DFT results

non-crystalline InGaZnO$_{4}$ formed by cooling at 270 kelvin per picosecond, melt-quench model no. 6, without defects
functional: HSE06 ΔSCF on r2SCAN geometries
remark: such values missed their lab check; a learned potential made the glass
change in the site-averaged binding-energy spacing ΔE$_{B}$(O 1s − In 3d) on going from crystalline In$_{2}$O$_{3}$ to the sample: 0.16 eV
change in the site-averaged binding-energy spacing ΔE$_{B}$(O 1s − Ga 2p) on going from crystalline β-Ga$_{2}$O$_{3}$ to the sample: -0.35 eV
change in the site-averaged binding-energy spacing ΔE$_{B}$(O 1s − Zn 2p) on going from crystalline ZnO to the sample: -0.26 eV